Calculated properties

When germanium-site tin in zinc-blende Ge$_{0.5}$Si$_{0.5}$ (space group F$\bar{4}$3m) (ordered host, 1×10²⁰ defects per cm³ in charge state 0) is calculated with HSE06 (partly with r2SCAN force constants) + T-matrix and Boltzmann transport (remark: the same calculation in r2SCAN missed its lab check; the real, disordered material conducts heat much less well), the mean phonon-defect scattering rate τ⁻¹ at a frequency of 0.5 THz is 0.0047 ns⁻¹, the mean phonon-defect scattering rate τ⁻¹ at a frequency of 1 THz is 0.094 ns⁻¹, the mean phonon-defect scattering rate τ⁻¹ at a frequency of 1.5 THz is 0.75 ns⁻¹, the mean phonon-defect scattering rate τ⁻¹ at a frequency of 2 THz is 6.5 ns⁻¹, the mean phonon-defect scattering rate τ⁻¹ at a frequency of 3 THz is 57 ns⁻¹ and the mean phonon-defect scattering rate τ⁻¹ at a frequency of 4 THz is 30 ns⁻¹. When vacancy-mediated copper diffusion in TaC (tantalum carbide) (space group Fm$\bar{3}$m) (substitutional on the C site, paired with V_C) is calculated with optB86b-vdW on r2SCAN geometries (remark: not checked against measurements; activation energies built on it missed their lab check), the migration barrier in all three dimensions is 2.85 eV and the highest transition-state energy among the impurity hops, referenced to the ground-state impurity–vacancy complex is 2.79 eV. We ran HSE06 on Co on Ga's site in zinc-blende GaP (space group F-43m) (in its lowest form at each charge) (remark: not checked against measurements) and found that its change in charged-state formation energy at E$_F$ = VBM, q = -1, hydrostatic ΔV/V = -1.5% is -20 meV, its change in charged-state formation energy at E$_F$ = VBM, q = -1, hydrostatic ΔV/V = +1.5% is 18 meV, its formation energy relative to the unstrained crystal at -2% biaxial strain in the (001) plane, most stable orientation, defect charge -1, Fermi energy at the valence band edge is -121 meV, its formation energy relative to the unstrained crystal at +2% biaxial strain in the (001) plane, most stable orientation, defect charge -1, Fermi energy at the valence band edge is -116 meV, its ΔE$_{form}$ (-1% strain, uniaxial stress ∥ [110], q = -1, E$_F$ at VBM, most stable orientation) is -68 meV and its ΔE$_{form}$ (+1% strain, uniaxial stress ∥ [110], q = -1, E$_F$ at VBM, most stable orientation) is -28 meV. When GaCl$_3$ on clean Cu(111) (coverage 1.14 per nm², reacted: split into GaCl (on Cu) and 2 × Cl (on Cu), 2 Ga-Cl bonds opened) is calculated with rev-vdW-DF2, the min. d(Ga–Cu), adsorbate Ga to surface Cu is 2.43 Å.